Calculated properties

| Compound | Space group | Case | Method | Result |
|---|---|---|---|---|
| TiPt$_2$S$_2$Se$_4$ | P3m1, trigonal | under 0.5 GPa | DFT-LDA | DOS near E$_F$ (about ±0.2 eV) 0.301 states/eV per atom |
| IrNi6Au | P4/mmm | - | DFT-LDA | DOS near E$_F$ (about ±0.2 eV) 1.753 states/eV per atom; spin polarization near the Fermi level -17.16 %; largest atomic spin magnetic moment 0.404 μB |
| intermetallic VWZn | P3m1, trigonal | - | r2SCAN meta-GGA | DOS near E$_F$ (about ±0.2 eV) 0.712 states/eV per atom; mean Fermi velocity ⟨v$_F$⟩ 3.068 10⁵ m/s |
| zirconium iridium silicide ZrIr$_2$Si | Cmcm, orthorhombic | under biaxial strain of -0.75% in the (010) plane | vdW-DF2 | DOS near E$_F$ (about ±0.2 eV) 0.572 states/eV per atom |
| CaNiO2 | P4/mmm | at 12 GPa | DFT-LDA | DOS near E$_F$ (about ±0.2 eV) 0.691 states/eV per atom; mean Fermi velocity ⟨v$_F$⟩ 2.195 10⁵ m/s; largest atomic spin magnetic moment 0.173 μB |
| intermetallic RhSn$_2$ | I4/mcm, tetragonal | - | r2SCAN meta-GGA | DOS near E$_F$ (about ±0.2 eV) 0.380 states/eV per atom |
| intermetallic Sc$_4$CdCu$_2$Zn | R-3m, rhombohedral | +1.5% (0001) biaxial strain, out-of-plane dimension fixed | HSE06 hybrid DFT | DOS near E$_F$ (about ±0.2 eV) 0.579 states/eV per atom; ΔE vs. the undeformed cell 5.249 meV atom⁻¹; direction-averaged in-plane stress σ$_{ip}$ (positive for tension) 2.809 GPa |
| intermetallic TaMo | Fd-3m, cubic | - | rev-vdW-DF2 | DOS near E$_F$ (about ±0.2 eV) 0.708 states/eV per atom; Voigt–Reuss–Hill shear modulus 71.97 GPa; aggregate Young's modulus Y (VRH) 195.7 GPa; elastic stiffness constant C$_{11}$ 365.9 GPa; elastic stiffness constant C$_{12}$ 165.8 GPa; elastic stiffness constant C$_{44}$ 57.58 GPa |
| intermetallic Au$_3$In$_2$ | R-3m, rhombohedral | - | rSCAN | DOS near E$_F$ (about ±0.2 eV) 0.320 states/eV per atom |
| NbW2Co4 | I4mm | - | MS-PBEl | DOS near E$_F$ (about ±0.2 eV) 0.709 states/eV per atom; spin polarization near the Fermi level -2.94 %; largest atomic spin magnetic moment 1.760 μB |
| strontium tungsten titanium oxide Sr$_2$WTiO$_6$ | C2/m, monoclinic | - | HISS | DOS near E$_F$ (about ±0.2 eV) 0.240 states/eV per atom |
| Sc5GaTe4 | I4/m | at 0.5 GPa | PBEsol+SOC | DOS near E$_F$ (about ±0.2 eV) 0.519 states/eV per atom |